We ran r²SCAN+rVV10 on a substrate-free HfO₂ film 5 cation layers thick, cut parallel to the (111) plane of the monoclinic P21/c crystal (with 1 × (3 O replaced by 2 N) on each face per 49 Å² cell) (remark: not checked against measurements) and found that its eff. coordination no., cation layer 1 from the surface, avg. of both faces is 5.3, its eff. coordination no., cation layer 2 from the surface, avg. of both faces is 6.6 and its eff. coordination no., cation layer 3 from the surface, avg. of both faces is 6.7.

When a free-standing (111) film of 4 cation layers cut from polar orthorhombic (Pca21) ZrO2 (polar axis c, 1×2 cell, with 1 × (O²⁻ added on the positive face and O²⁻ taken off on the negative face) per 92 Å² cell) is calculated with r²SCAN+rVV10 (remark: not checked against measurements), the effective coordination number (ECoN) of cation layer 1 from the positive polar face is 5.4, the effective coordination number (ECoN) of cation layer 2 from the positive polar face is 6.8, the effective coordination number (ECoN) of cation layer 3 from the positive polar face is 6.7 and the effective coordination number (ECoN) of cation layer 4 from the positive polar face is 5.5.

We ran r²SCAN+rVV10 on a free-standing (001) film of 6 cation layers cut from non-polar orthorhombic (Pbcn) Hf0.5Zr0.5O2 (indexed on a 5.0 × 5.7 × 5.2 Å cell, Hf and Zr in alternate planes, with 1 H2O taken up on each face per 28 Å² cell) (remark: not checked against measurements) and found that its eff. coordination no., cation layer 1 from the surface, avg. of both faces is 5.2, its eff. coordination no., cation layer 2 from the surface, avg. of both faces is 5.8 and its eff. coordination no., cation layer 3 from the surface, avg. of both faces is 5.8.